1. CuIn₂AsS₂ in I-4m2, Se replacing S, 1-in-10 replacement: r2SCAN+D4 ΔE_sub 0.23 eV
2. Ti₃Ir₂NiGa₃(10-10) slab in P-62m, 12.3 Å thick: HSE06 average DOS within approximately ±0.2 eV of the Fermi level 0.325 states/eV per atom
3. Rb₂ScInCl₆ in R-3: HSE06 lattice constant a 7.912 Å, cell length c 18.16 Å
4. Ca2PtAu in Fm-3m, Zr substituting for Ca, 1 in 16: r2SCAN average DOS within approximately ±0.4 eV of the Fermi level 0.466 states/eV per atom
5. Zr₂TaSiC₄ in P3m1: PBEsol volume per atom 14.0 Å3/atom
6. Sr₂NiPt₅Ga₈ in I4/mmm, two dopants in close proximity: PET-MAD-S 1.6 (machine-learned potential) pair binding energy (negative = bound) 0.208 eV
7. MgY₂HfO₆ in P2₁/c, N replacing O (site 3 of 3), 1-in-24 replacement: r2SCAN0 computed energy separation between the highest filled and lowest empty states 3.924 eV, net spin magnetisation per cell 1 Bohr magnetons, highest spin magnetic moment among all atomic sites 0.740 Bohr magnetons
8. Na2LiPSe4 in I-4: r2SCAN computed energy gap 1.79 eV
9. YPt2In in P21/m, (010) surface, 10.9 Å film: SOGGA (remark: doubtful: it includes the strain energy of another functional's geometry) specific surface energy 1.58 J m⁻²
10. MgSnP₂O₈ in C2/m: HSEsol computed largest Eg near the Fermi energy 4.857 eV, computed energy separation between the highest filled and lowest empty states 4.857 eV
11. PdNi₅(11-20) slab in P-3m1, 7.6 Å thick: MACE-MPA-0 (machine-learned potential) specific surface energy 2.36 J m⁻²
12. TiWCr2N2 in P4mm, (110) surface, 4.1 Å film: r2SCAN+rVV10 average DOS within approximately ±0.2 eV of the Fermi level 0.588 states/eV per atom
13. MgCdSeTe in R3m, (11-20) surface, 4.4 Å film: HSE06 electron affinity χ 3.08 eV
14. L12 PtNi₃ in Pm-3m, As replacing Pt, 1-in-8 replacement: PBEsol+DMFT long-time d-shell moment in the paramagnet (maximum over sites) 0.298 Bohr magnetons, max. instantaneous d moment 1.052 Bohr magnetons
15. PtS4F in P-1, O substituting for F, 1 in 4: EV93 (remark: doubtful) net spin magnetisation per cell 0.331 Bohr magnetons, highest spin magnetic moment among all atomic sites 0.056 Bohr magnetons
16. aluminum(III) oxide(10-10) slab in P6₃/mmc, 10.5 Å thick: r2SCAN+D3(BJ) IP 6.33 eV
17. In₂Ga₂Al₃As₇ in Cm, neutral As vacancy defect (site 2 of 7), simulation box of 56 atoms: PBEsol (remark: doubtful: the moment doesn't fit the electron count, so bands are partly filled on this k-mesh) net spin magnetisation per cell 0.776 Bohr magnetons, highest spin magnetic moment among all atomic sites 0.071 Bohr magnetons
18. Zr₃Te in P4/mmm: r2SCAN+D3(BJ)-ATM computed energy gap 0.00 eV
19. MnS2 in P-3m1, sheet, 3 layers: HSE06 (remark: doubtful) electron affinity χ 5.72 eV
20. Ti₆CBi₂(101) slab in I4/mmm, 9.7 Å thick: PBEsol vacuum work function 3.98 eV
21. Ga₅AlN₆ in Pmm2: HSE06 computed largest Eg near the Fermi energy 3.316 eV, computed energy separation between the highest filled and lowest empty states 3.316 eV
22. La₃Pt₂Ge₄ in C2/m: PBEsol computed energy gap 0.00 eV
23. Ru₃AuAl₄ in Pmmm, Si replacing Al (next to 6 Al and 8 Ru), 1-in-16 replacement: MACE-MPA-0 (machine-learned potential) ΔE_sub 0.15 eV
24. LuPd2Si2 in I4/mmm, Pt substituting for Pd, 1 in 10: r2SCAN lattice constant a 4.084 Å, cell length c 9.911 Å, doped-site bond distance d_avg, averaged over the 4 nearest neighbours 2.435 Å, change in average atomic volume 0.067 %